Simulation summary

DFT-HSE06 predicts that Al on C's site next to N on C's site in C [Fd-3m] (in its lowest form at each charge) has an E(0/+1) - E_VBM of 0.02 eV, a shift per unit pressure of the (+1/0) defect level measured from the valence band edge, ET − EV of 0 meV/GPa and a pressure coefficient of EC − ε(+1/0) of 6 meV/GPa.
DFT-HSE06 predicts that W substitution at Mo paired with a neighbouring H adatom, free-standing 2D 2H-MoTe2 (remark: the same atoms are lower as another defect; such values missed their lab check) has an E(0/+1) - E_VBM of 0.90 eV, an E_CBM - E(0/+1) of 0.67 eV, a (+1/0) charge transition level relative to the vacuum level of -4.32 eV, an E(-1/0) - E_VBM of 1.40 eV, an E_CBM - E(-1/0) of 0.17 eV and a (0/-1) charge transition level relative to the vacuum level of -3.81 eV.